At the rev-vdW-DF2//r²SCAN+rVV10 level, the etch step *MoCl + *Cl → MoCl2(g) (the Mo is an adatom, and takes Cl from the terrace) on Mo(110) with 3.6 Cl/nm² on the terrace (in-plane supercell area: 1.12 nm2) (remark: not checked against measurements; a higher saddle may lie on the way) shows an activation barrier of 0.29 eV and a reverse barrier (from the adsorbed products) of 0.52 eV. At the RPBE//r²SCAN+rVV10 level, the reaction O-H* + O-SiH3* → (O)2SiH2* + H2 (later ligand exchange; following O-H* + SiH3(NiPr2) → O-SiH3* + HNiPr2; the grafted Si is bonded to one O of the surface) on low-cristobalite SiO2(101) carrying 4.9 single (Q³) SiOH groups per 100 Å² (computational cell spanning 1.63 nm^2) (remark: r2SCAN+rVV10 missed its lab check on barriers) shows an activation barrier of 1.84 eV and a reverse barrier (from the adsorbed products) of 2.39 eV. According to r²SCAN+rVV10, the reaction CH3* + H* → CH4(g) (recombinative desorption) at two bonded surface atoms (Ga-CH3 and N-H) on otherwise clean GaN(10-10) with one Sc atom in the nearest like top site that isn't bonded to the site (1.32 nm² simulation cell) (remark: this method missed its lab check on barriers) has an activation barrier of 2.44 eV and a reverse barrier (from the adsorbed products) of 1.27 eV. At the ωB97M-V//r²SCAN+rVV10 level, the reaction O-H* + YCp3 → O-Y(C5H5)2* + CpH (first ligand exchange) on hydroxylated bixbyite Y2O3(111) surface with a bridging OH density of 3.1 nm⁻² (1.94 nm² simulation cell) (remark: r2SCAN+rVV10 missed its lab check on barriers; a higher saddle may lie on the way) shows an activation barrier (from the adsorbed state) of 1.03 eV, a transition-state energy (relative to the separated reactants) of -0.62 eV, a reverse barrier (from the adsorbed products) of 0.63 eV and an overall barrier (largest rise from any state to a later one, desorption included) of 1.03 eV. At the HSE06-D3(BJ)//r²SCAN+rVV10 level, the reaction O-H* + SiMe(OMe)3 → O-SiMe(OMe)2* + MeOH (first ligand exchange) on hydroxylated α-Al2O3(0001) surface bearing 15.3 bridging OH per nm² (computational cell spanning 1.37 nm^2) (remark: r2SCAN+rVV10 missed its lab check on barriers; the saddle may be that of another motion) shows an activation barrier (from the adsorbed state) of 0.94 eV, a transition-state energy (relative to the separated reactants) of 0.00 eV, a reverse barrier (from the adsorbed products) of 1.15 eV and an overall barrier (largest rise from any state to a later one, desorption included) of 0.94 eV. According to RPBE//r²SCAN+rVV10, the etch step *ZnF + HF(g) → *ZnF-F + H (on 1 S) (HF splitting its H-F bond; once the site has reacted with 1 HF) on bare zinc-blende ZnS(110) (1.22 nm² cell) (remark: not checked against measurements; a barrierless path may exist; a higher saddle may lie on the way; the saddle covers only a later part of the step) has an activation barrier (from the adsorbed state) of 1.16 eV, a transition-state energy (relative to the separated reactants) of 0.43 eV and an overall barrier (largest rise from any state to a later one) of 1.16 eV. According to RPBE//r²SCAN+rVV10, the ligand transfer F* + HBr → Br* + HF, which hands Br to a top Al atom (originally bonded to 4 F and 2 O) on amorphous AlOF (a-AlOF) (in-plane supercell area: 1.39 nm2) (remark: r2SCAN+rVV10 missed its lab check on barriers; a higher saddle may lie on the way; one site of one small amorphous model; the barrier may be largely the molecule's release from another site; the starting site has a lower form) has an activation barrier (from the adsorbed state) of 0.63 eV, a transition-state energy (relative to the separated reactants) of 0.82 eV, a reverse barrier (from the adsorbed products) of 0.02 eV and an overall barrier (largest rise from any state to a later one, desorption included) of 0.82 eV. At the HSE06-D3(BJ)//r²SCAN+rVV10 level, the etch step (*C)3Si• + CH3F(g) → (*C)3SiF + CH3(g) (the dangling bond taking F from CH3F) on H-terminated 4H-SiC(0001) (one H per surface Si atom) (lateral cell size: 0.98 nm²) (remark: this method missed its lab check on barriers; a barrierless path may exist; on the hexagonally stacked one of this polytype's two terraces; semilocal DFT tends to lower or remove radicals' barriers) shows an activation barrier (from the adsorbed state) of 0.73 eV, a transition-state energy (relative to the separated reactants) of 0.60 eV and a reverse barrier (from the adsorbed products) of 2.41 eV. At the RPBE//r²SCAN+rVV10 level, the etch step (*Ge)SiF3 + HF(g) + H2O(g) → *GeH + H2O(g) + SiF4(g) (HF breaking the last Si-Ge back bond, with H2O as the proton's relay) on Ge(111), with one H on each top Ge atom (1.25 nm² cell) (remark: r2SCAN+rVV10 missed its lab check on barriers; other bonds change too) shows an activation barrier (from the adsorbed state) of 1.40 eV, a transition-state energy (relative to the separated reactants) of 1.20 eV and a reverse barrier (from the adsorbed products) of 2.23 eV. At the rev-vdW-DF2//r²SCAN+rVV10 level, the reaction OH* + MeOH → OMe* + H2O (surface group's replacement) on hydroxylated bixbyite In2O3(111) surface with a bridging OH density of 3.4 nm⁻² (1.78 nm² simulation cell) (remark: not checked against measurements; the barrier may be largely the molecule's release from another site) shows an activation barrier (from the adsorbed state) of 0.50 eV, a transition-state energy (relative to the separated reactants) of -0.53 eV, a reverse barrier (largest rise from a minimum to a saddle) of 0.25 eV and an overall barrier (largest rise from any state to a later one, desorption included) of 1.01 eV. At the r²SCAN+rVV10 level, the etch step H(g) → H (on its neighbour Ge), with the surface's Ge-Ge parted (the first reaction of H• near the Si-Ge back bond of (*Ge)(*Si)SiH2; once the site has reacted with 1 H2) on Si0.5Ge0.5(100)-(2×1) slab with every dimer atom bonded to a single H (near the site: one Ge atom starts bonded to Si at 2.39, Ge at 2.43, Ge at 2.44, Ge at 2.45 Å, 1.22 nm² cell) (remark: this method missed its lab check on barriers; another bond may react more easily; no saddle was found; one random arrangement of the alloy; semilocal DFT tends to lower or remove radicals' barriers) shows an activation barrier (from the start of the path) of 0.00 eV. According to r²SCAN+rVV10, the reaction OH* + H* → H2O(g) (recombinative desorption) at an adatom and the nearest rest atom (N-H and In-OH) on InN(0001)-2x2 (N adatoms, otherwise H-covered) (1.30 nm² simulation cell) (remark: this method missed its lab check on barriers; a structure isn't fully relaxed; no saddle was found) has an activation barrier of 3.26 eV. At the HSE06-D3(BJ)//r²SCAN+rVV10 level, the ligand transfer F* + SiHCl(CH3)2 → H* + SiFCl(CH3)2, which hands H to a top La atom (originally bonded to 9 F) on LaF3(0001) (in-plane supercell area: 1.33 nm2) (remark: r2SCAN+rVV10 missed its lab check on barriers; a higher saddle may lie on the way; a lower path may exist; the barrier may be largely the molecule's release from another site; the saddle covers only a later part of the step) shows an activation barrier (from the adsorbed state) of 1.05 eV, a transition-state energy (relative to the separated reactants) of 0.37 eV and an overall barrier (largest rise from any state to a later one, desorption included) of 1.64 eV. According to r²SCAN+rVV10, the reaction OH* + NH3 → NH2* + H2O (surface group's replacement) on hydroxylated anatase TiO2(001) with 4.7 terminal OH/nm² (1.28 nm² simulation cell) (remark: not checked against measurements; a barrierless path may exist; the barrier may be largely the molecule's release from another site) has an activation barrier (from the adsorbed state) of 1.16 eV, a transition-state energy (relative to the separated reactants) of 0.30 eV, a reverse barrier (from the adsorbed products) of 0.15 eV and an overall barrier (largest rise from any state to a later one, desorption included) of 1.66 eV. According to HSE06-D3(BJ)//r²SCAN+rVV10, the etch step (*N)2(*NH)Si(CH3) + H2O(g) → (*N)2(*NH)Si(OH) + CH4(g) (H2O replacing CH3) on (0001)-oriented β-Si3N4 covered by NH2 and NH species at respective areal densities of 6.0 and 6.0 per nm² (lateral cell size: 1.50 nm²) (remark: r2SCAN+rVV10 missed its lab check on barriers; a lower path may exist; the saddle may be that of another motion) has an activation barrier (from the adsorbed state) of 3.22 eV, a transition-state energy (relative to the separated reactants) of 2.72 eV and a reverse barrier (from the adsorbed products) of 4.36 eV. According to r²SCAN on r²SCAN+rVV10 geometries, the reaction W-O + HBr → W-Br + H-O of one molecule with one W-O bond in WO3 in non-crystalline form (at the bond with the lowest-energy activated complex found) (remark: barely checked against measurements; a learned potential made the glass; its cells are open ones, with large voids; probably about 0.2 eV too low, to judge by coupled cluster on molecules; the search is unsure in glasses with a metal; the molecule may have easier ways to react; the attacked bond doesn't fully break) has an activation barrier (from the molecule's lowest state beside the bond) of 0.27 eV. At the rev-vdW-DF2//r²SCAN+rVV10 level, the reaction AsH2* → AsH* + H* (decomposition of an adsorbed fragment; the group's H moves to a surface As atom that is three or more bonds from its site) at two bonded surface atoms (Al-AsH2 and As-H) on AlAs (110) surface, otherwise clean (1.36 nm² simulation cell) (remark: r2SCAN+rVV10 missed its lab check on barriers; a lower path may exist) shows an activation barrier of 1.33 eV and a reverse barrier of 0.45 eV. At the HSE06-D3(BJ)//r²SCAN+rVV10 with a ωB97M-V cluster correction level, the etch step (*Si)3Si(OH) + HF(g) + HF(g) → (*Si)3SiF + HF(g) + H2O(g) (HF replacing OH, with a second HF as the proton's relay) on (111) face of silicon with all top-layer atoms singly terminated by OH (lateral cell size: 1.15 nm²) (remark: r2SCAN+rVV10 missed its lab check on barriers; a higher saddle may lie on the way) shows an activation barrier (from the adsorbed state) of 1.09 eV, a transition-state energy (relative to the separated reactants) of -0.40 eV, a reverse barrier (from the adsorbed products) of 1.15 eV and an overall barrier (largest rise from any state to a later one, desorption included) of 1.25 eV. At the RPBE//r²SCAN+rVV10 level, the reaction Cl(g) + H* → HCl(g) (abstraction by a radical) at a surface C atom on 4H-SiC(000-1):H surface (computational cell spanning 0.98 nm^2) (remark: r2SCAN+rVV10 missed its lab check on barriers; a state is metallic, and so sensitive to the k-mesh; no saddle was found; the surface has already gained unpaired spins) shows an activation barrier (from the adsorbed state) of 0.71 eV. According to rev-vdW-DF2//r²SCAN+rVV10, the ligand transfer F* + SiCl4 → Cl* + SiFCl3, which hands Cl to a top Al atom (originally bonded to 5 F) on (11-20) surface of α-AlF3 (in-plane supercell area: 1.39 nm2) (remark: r2SCAN+rVV10 missed its lab check on barriers) has an activation barrier (from the adsorbed state) of 0.39 eV, a transition-state energy (relative to the separated reactants) of -0.18 eV and a reverse barrier (from the adsorbed products) of 0.39 eV. At the ωB97M-V//r²SCAN+rVV10 level, the reaction PH3(g) + CH3* → PH2* + CH4(g) (exchange with a surface group; the molecule's H atom bonds to the surface group's C atom, and the rest of the molecule stays on the surface) at a surface Ga atom on otherwise clean GaSb(110) (a neighbouring Sb bears H, 1.58 nm² cell) (remark: not checked against measurements) shows an activation barrier (from the adsorbed state) of 1.50 eV, a transition-state energy (relative to the separated reactants) of 0.65 eV and a reverse barrier (from the adsorbed products) of 1.60 eV. At the RPBE//r²SCAN+rVV10 level, the etch step *PH + HF(g) → F (on 1 Ga) + *PH-H (HF splitting its H-F bond; once the site has reacted with 1 HF) on bare GaP(110) (1.25 nm² cell) (remark: not checked against measurements; a higher saddle may lie on the way) shows an activation barrier (from the adsorbed state) of 1.16 eV, a transition-state energy (relative to the separated reactants) of 0.65 eV and a reverse barrier of 0.25 eV. According to r²SCAN+rVV10, the reaction O-ZnEt* + H2O → O-Zn(OH)* + C2H6 (co-reactant's ligand exchange; following O-H* + ZnEt2 → O-ZnEt* + C2H6; the grafted Zn is bonded to one O and one OH of the surface) on hydroxylated monoclinic HfO2(-111), with 2.3 terminal OH and 2.3 bridging OH per nm² (1.31 nm² cell) (remark: this method missed its lab check on barriers; a higher saddle may lie on the way) has an activation barrier (from the adsorbed state) of 1.02 eV, a transition-state energy (relative to the separated reactants) of -0.36 eV and a reverse barrier (from the adsorbed products) of 1.26 eV. According to r²SCAN+rVV10, the etch step (*N)(*O)2Si(NH2) + HF(g) + HF(g) → (*N)(*O)SiF(NH2) + *OH + HF(g) (HF breaking the Si-O back bond, with a second HF as the proton's relay) on non-crystalline Si2N2O with functional groups at areal densities of 1.7 nm⁻² (NH2), 3.4 nm⁻² (OH) and 3.4 nm⁻² (NH) (reacting Si: initial d(Si-O) = 1.63, 1.64 Å, d(Si-N) = 1.71, 1.72 Å, 1.63 Å bond broken, 1.18 nm² supercell) (remark: this method missed its lab check on barriers; a higher saddle may lie on the way; its edge-sharing tetrahedra may be unusually reactive; one patch of a glass that a learned potential made; one site of one small amorphous model; the surface is metastable, as it has a lower form) has an activation barrier (from the adsorbed state) of 1.18 eV, a transition-state energy (relative to the separated reactants) of -0.64 eV and a reverse barrier (from the adsorbed products) of 0.52 eV. According to r²SCAN+rVV10, the ligand transfer F* + HCOOH → HCOO* + HF, which hands HCOO to a top Hf atom (originally bonded to 6 F) on HfF4(100) (in-plane supercell area: 1.52 nm2) (remark: this method missed its lab check on barriers) has an activation barrier (from the adsorbed state) of 1.21 eV, a transition-state energy (relative to the separated reactants) of -0.51 eV and a reverse barrier (from the adsorbed products) of 0.69 eV. According to HSE06-D3(BJ)//r²SCAN+rVV10, the etch step PF3(g) → F (on 2 Ga) + PF2 (on 1 Ga and 1 O), with the surface's Ga-O parted (PF3 breaking its P-F bond) on adsorbate-free β-Ga2O3(010) (lateral cell size: 1.37 nm²) (remark: not checked against measurements; the path starts from an adduct; the saddle covers only a later part of the step; the surface is metastable, as it has a lower form) has an activation barrier (from the adsorbed state) of 0.17 eV and a transition-state energy (relative to the separated reactants) of -0.99 eV. According to RPBE//r²SCAN+rVV10, the reaction O-H* + Zr(NMe2)4 → O-Zr(NMe2)3* + HNMe2 (first ligand exchange) on wurtzite ZnO(10-10) with a hydroxylated surface: terminal OH 3.0 nm⁻², bridging OH 3.0 nm⁻², H2O 3.0 nm⁻² (1.34 nm² simulation cell) (remark: r2SCAN+rVV10 missed its lab check on barriers; a barrierless path may exist; a higher saddle may lie on the way; a lower path may exist; the saddle covers only a later part of the step) has an activation barrier (from the start of the path) of 0.32 eV, a transition-state energy (relative to the separated reactants) of 0.81 eV and an overall barrier (largest rise from any state to a later one, desorption included) of 0.81 eV. At the r²SCAN+rVV10 level, the reaction O-H* + Ti(NMe2)4 → O-Ti(NMe2)3* + HNMe2 (first ligand exchange) on hydroxylated m-ZrO2(-111) surface bearing 2.3 terminal and 2.3 bridging OH plus 2.3 H2O per nm² (1.33 nm² simulation cell) (remark: this method missed its lab check on barriers; a barrierless path may exist; a lower path may exist) shows an activation barrier (from the adsorbed state) of 0.19 eV, a transition-state energy (relative to the separated reactants) of -0.82 eV, a reverse barrier (from the adsorbed products) of 0.58 eV and an overall barrier (largest rise from any state to a later one, desorption included) of 0.19 eV. According to RPBE//r²SCAN+rVV10, the reaction Ga(CH3)3(g) → Ga(CH3)2* + CH3* (dissociative adsorption; Ga(CH3)2 goes to the Sb atom and CH3 to the In atom) at two bonded surface atoms (bare In and bare Sb) on InSb(110) clean surface (1.80 nm² simulation cell) (remark: r2SCAN+rVV10 missed its lab check on barriers) has an activation barrier (from the adsorbed state) of 0.25 eV, a transition-state energy (relative to the separated reactants) of 0.58 eV, a reverse barrier of 0.41 eV and an overall barrier (largest rise from any state to a later one) of 0.58 eV. At the RPBE//r²SCAN+rVV10 level, the reaction CCl4(g) → CCl3* + Cl* (dissociative adsorption; CCl3 goes to the P atom and Cl to the In atom) at two bonded surface atoms (bare In and bare P) on clean InP(111)A-(2×2) surface (1.80 nm² simulation cell) (remark: r2SCAN+rVV10 missed its lab check on barriers) shows an activation barrier (from the adsorbed state) of 0.39 eV, a transition-state energy (relative to the separated reactants) of 0.61 eV, a reverse barrier of 0.60 eV and an overall barrier (largest rise from any state to a later one) of 0.61 eV. According to rev-vdW-DF2//r²SCAN+rVV10, the reaction N-Ta(NtBu)(NEt2)2* + NH2 → N-Ta(NtBu)(NEt2)(NEtCHMe)* + NH3 (hydrogen abstraction by a radical; following N-H* + Ta(NtBu)(NEt2)3 → N-Ta(NtBu)(NEt2)2* + HNEt2; the grafted Ta is bonded to one N of the surface) on θ-TaN(0001) capped by a complete NH layer in place of the next N plane (0.89 nm² simulation cell) (remark: not checked against measurements; its electronic state is in doubt) has an activation barrier (from the adsorbed state) of 0.02 eV and a reverse barrier (from the adsorbed products) of 1.00 eV. At the RPBE//r²SCAN+rVV10 level, the reaction NH2N(CH3)2(g) → NH2* + N(CH3)2* (dissociative adsorption; NH2 goes to the As atom and N(CH3)2 to the Ga atom) at two bonded surface atoms (bare Ga and bare As) on GaAs(110) clean surface (1.35 nm² simulation cell) (remark: r2SCAN+rVV10 missed its lab check on barriers; a spin crossing wasn't calculated) shows an activation barrier (from the adsorbed state) of 1.63 eV, a transition-state energy (relative to the separated reactants) of 1.11 eV and a reverse barrier of 1.18 eV.